Crystal & Symmetry & System & Method & Result \\
\hline
orthorhombic Lu$_{2}$O$_{5}$Ti & Ama2, orthorhombic & - & HSE06 hybrid DFT & κ$_{lat}$ (a axis, 300 K, HSE06 BTE) 7.23 W/mK; HSE06 phonon thermal conductivity in the b direction at 300 K from Boltzmann transport theory 4.42 W/mK; κ$_{L}$,c (300 K, BTE, HSE06) 4.26 W/mK; phonon mean free path at 50% cumulative lattice thermal conductivity at 300 K (BTE, HSE06) 64.6 nm; average isotopically pure lattice thermal conductivity at 300 K (BTE, HSE06) 5.31 W/mK; 4-phonon scattering normalised by total scattering for heat-transporting modes at 300 K (phonon Boltzmann equation, HSE06 hybrid DFT) 6.7 % \\
GaAl3 & Pm-3m & (221) surface & r2SCAN+rVV10 & γ$_{surf}$ 1.0 J/m² \\
tetragonal Be$_{2}$Sb$_{4}$SiSn & I-4, tetragonal & - & Boltzmann equation in r2SCAN & Wigner coherence term as a fraction of the total lattice thermal conductivity at 300 K (r2SCAN, Boltzmann transport) 0.13 %; highest-to-lowest directional ratio of lattice thermal conductivity κ$_{l}$ at 300 K obtained by solving the BTE with r2SCAN force constants 1.18; lattice thermal conductivity along the least conductive direction at 300 K (BTE, r2SCAN) 22.98 W/mK; mean relative phonon linewidth at 300 K (r2SCAN) 0.4 %; average lattice thermal conductivity at 300 K (r2SCAN) 25.75 W/mK \\
wurtzite MgTe & P63mc & (21-30) surface & r2SCAN+rVV10 & γ$_{surf}$ 0.4 J/m² \\